Simulation summary

formula & space group & case & functional & remark & result \\
\hline
Ga$_{2}$AlN$_{3}$ & #156 & sheared by +6.75% between the [1-100] and [0001] axes & GLLB-SC & - & mean electron mass 0.21 electron masses \\
ScInSi2O7 & C2 & - & DFT-PBE & - & hole mass (harmonic mean over directions) 2.401 m_e; shear modulus (Hill average) 65.77 GPa; Young's modulus (Hill average) 172.7 GPa \\
ordered Hf$_{0.25}$Ti$_{1.75}$N & #44 & - & PET-OMAD-S (machine-learned potential) & - & energy of formation -1.5 eV per atom \\
Ag2Se & I4/mmm & - & DFT-PBEsol & without LO-TO splitting & top optical phonon 79 cm⁻¹ \\
AgBiF$_{4}$ & #65 & - & RPBE & doubtful & hole mass (harmonic mean over directions) 4.629 m_e \\
indium monosulfide (InS) & - & freestanding sheet & PBE+SOC & - & electron affinity 4.1 eV \\
yttrium monochloride (YCl) & - & freestanding sheet, biaxially strained in plane by -1.2% & DFT-PBEsol & - & work function 4.8 eV \\
potassium hexahydridoplatinate (K$_{2}$PtH$_{6}$) & #225 & - & DFT-PBE & - & energy of formation -0.4 eV per atom \\
HfTaSi$_{4}$ & #38 & - & PET-OMAD-S (machine-learned potential) & without LO-TO splitting & top optical phonon 446 cm⁻¹ \\
K$_{2}$SbNbO$_{6}$ & #225 & - & SevenNet-l3i5 (machine-learned potential) & - & shear modulus (Hill average) 107.2 GPa; Young's modulus (Hill average) 265.2 GPa; elastic constant C11 360.1 GPa; elastic constant C12 71.40 GPa; elastic constant C44 87.77 GPa; Poisson's ratio (Hill average) 0.236 \\
Sr$_{2}$ZrTiO$_{6}$ & #99 & - & MACE-MPA-0 (machine-learned potential) & - & energy of formation -3.3 eV per atom \\
SnSi4C3Ge2 & R3m & at 1.5 GPa & DFT-PBEsol & - & density of states within about 0.2 eV of the Fermi level 0.167 states/eV per atom \\